Calculated properties

crystal & symmetry & functional & formation energy [eV/atom] \\
\hline
ZnCd$_2$MgTe$_4$ & R3m, rhombohedral & BEEF-vdW & -0.56 \\
InRbCsBr$_5$ & Pmmm, orthorhombic & optB88-vdW & -1.65 \\